Calculated properties

Formula, Symmetry, Method, Result
Cs2TlH2, R-3m, r2SCAN, formation energy from the elements -0.2 eV/atom
Al₃Co₂Na₅O₁₀, C2/m, DD-r2SCANH, calculated VBM–CBM gap 6.5 eV